Computed values

We ran NEVPT2 on SnZnMgO4 (Imma) (ion: Co2+, site: Zn) and found that its Co²⁺ ⁴A_2 → ⁴T_1(F) transition energy is 0.836 eV and its ⁴T1(P) crystal-field transition energy of divalent cobalt is 2.47 eV.
When BeZn3O4 (I-42m) is calculated with NEVPT2, the Co²⁺ ⁴A_2 → ⁴T_1(F) transition energy is 0.892 eV and the ⁴T1(P) crystal-field transition energy of divalent cobalt is 2.44 eV.
When ZnMg2SeS2 (Cmc2_1) is calculated with NEVPT2, the Co²⁺ ⁴A_2 → ⁴T_1(F) transition energy is 0.815 eV and the ⁴T1(P) crystal-field transition energy of divalent cobalt is 2.34 eV.
When Mg4ZnSe5 (R3m) is calculated with NEVPT2, the Co²⁺ ⁴A_2 → ⁴T_1(F) transition energy is 0.743 eV and the ⁴T1(P) crystal-field transition energy of divalent cobalt is 2.31 eV.
When InMg2AgTe4 (I-42m) is calculated with NEVPT2, the Co²⁺ ⁴A_2 → ⁴T_1(F) transition energy is 0.675 eV and the ⁴T1(P) crystal-field transition energy of divalent cobalt is 2.26 eV.
When ZnCu2SiTe4 (I-42m) is calculated with NEVPT2, the Co²⁺ ⁴A_2 → ⁴T_1(F) transition energy is 0.813 eV and the ⁴T1(P) crystal-field transition energy of divalent cobalt is 2.33 eV.
We ran NEVPT2 on Na2ZnSiO4 (Pc) and found that its Co²⁺ ⁴A_2 → ⁴T_1(F) transition energy is 0.911 eV and its ⁴T1(P) crystal-field transition energy of divalent cobalt is 2.49 eV.
When ZnMg3S4 (P-43m) is calculated with NEVPT2, the Co²⁺ ⁴A_2 → ⁴T_1(F) transition energy is 0.788 eV and the ⁴T1(P) crystal-field transition energy of divalent cobalt is 2.33 eV.
When Cd4TeSe3 (I-42m) is calculated with NEVPT2, the Co²⁺ ⁴A_2 → ⁴T_1(F) transition energy is 0.626 eV and the ⁴T1(P) crystal-field transition energy of divalent cobalt is 2.23 eV.
We ran NEVPT2 on ZnBa2O3 (C2/c) and found that its Co²⁺ ⁴A_2 → ⁴T_1(F) transition energy is 0.948 eV and its ⁴T1(P) crystal-field transition energy of divalent cobalt is 2.51 eV.
When chalcopyrite MgSnAs2 (I-42d) is calculated with NEVPT2, the Co²⁺ ⁴A_2 → ⁴T_1(F) transition energy is 0.887 eV and the ⁴T1(P) crystal-field transition energy of divalent cobalt is 2.36 eV.
We ran NEVPT2 on stannite InZn2CuS4 and found that its Co²⁺ ⁴A_2 → ⁴T_1(F) transition energy is 0.863 eV and its ⁴T1(P) crystal-field transition energy of divalent cobalt is 2.37 eV.